1. cubic NaCl(110)/orthorhombic MgGeN₂(010) junction: r²SCAN+rVV10 work of separation 0.584 J/m², shortest distance across 2.25 Å, interface dipole -1.04 eV
2. hexagonal ZnO(101̄0)/rhombohedral AgScO₂(112̄0) junction, lattice match 3: r²SCAN+rVV10 work of separation 1.90 J/m², shortest distance across 1.98 Å, interface dipole 1.27 eV
3. hexagonal CaIn₂P₂(0001)/tetragonal LuVO₄(100) junction: r²SCAN+rVV10 work of separation 0.813 J/m², shortest distance across 2.12 Å, interface dipole -1.02 eV
4. α-Al(100)/rhombohedral Ba₂NF(101̄4) junction: r²SCAN+rVV10 (remark: this method failed a lab check: work of separation) work of separation 1.50 J/m²